rhombohedral ordered In0.2Al0.8Sb [#160] by LDA (remark: doubtful: it includes the strain energy of another functional's geometry) -> heat of formation -0.13 eV/atom
trigonal MoReS3Te [#156] by SevenNet-0 (machine-learned potential) (remark: doubtful: it includes the strain energy of another functional's geometry) -> heat of formation -0.40 eV/atom
orthorhombic CdHg2Zn2Te5 [#44] by PET-OMAD-S+D3(BJ) (machine-learned potential) -> heat of formation -0.19 eV/atom
Ga7AlSb8 [P3m1] by PW91 (remark: doubtful: it includes the strain energy of another functional's geometry) -> heat of formation -0.16 eV/atom
tetragonal ordered MgS0.8Se0.2 [#119] by PET-OMat-S (machine-learned potential) -> heat of formation -1.38 eV/atom
cubic SrCaTi2O6 [#225] by r2SCAN (remark: doubtful: it includes the strain energy of another functional's geometry) -> heat of formation -3.44 eV/atom
monoclinic Y2ZrO5 [#15] by WC (remark: doubtful: it includes the strain energy of another functional's geometry) -> heat of formation -3.59 eV/atom
monoclinic La2Ta2O9 [#12] by PBEsol -> heat of formation -2.92 eV/atom